{"compound": "amorphous Ta76Ni12Si12", "method": "r2SCAN", "remark": "a learned potential made the glass", "Kubo–Greenwood electrical resistivity at 300 K [uOhm cm]": 169}
{"compound": "a-W₅₆Mo₅N₃₉", "method": "r2SCAN", "remark": "a learned potential made the glass", "Kubo–Greenwood electrical resistivity at 300 K [uOhm cm]": 238}
{"compound": "Zr₄₇Cu₃₁Al₁₃Ni₉ metallic glass", "method": "r2SCAN", "remark": "a learned potential made the glass", "Kubo–Greenwood electrical resistivity at 300 K [uOhm cm]": 172}
{"compound": "amorphous Cu43B30Ni16Zr11", "method": "r2SCAN", "remark": "a learned potential made the glass", "Kubo–Greenwood electrical resistivity at 300 K [uOhm cm]": 170}
{"compound": "amorphous W50N30Si20", "method": "r2SCAN", "remark": "a learned potential made the glass", "Kubo–Greenwood electrical resistivity at 300 K [uOhm cm]": 291}
{"compound": "amorphous Zr72Ti18N10", "method": "r2SCAN", "remark": "a learned potential made the glass; some cells are partly ordered", "Kubo–Greenwood electrical resistivity at 300 K [uOhm cm]": 177}
{"compound": "Mo₅₂Ta₂₆Ti₂₂ metallic glass", "method": "r2SCAN", "remark": "a learned potential made the glass; some cells are partly ordered", "Kubo–Greenwood electrical resistivity at 300 K [uOhm cm]": 130}
{"compound": "Zr₆₁W₃₉ metallic glass", "method": "r2SCAN", "remark": "a learned potential made the glass; some cells are partly ordered", "Kubo–Greenwood electrical resistivity at 300 K [uOhm cm]": 148}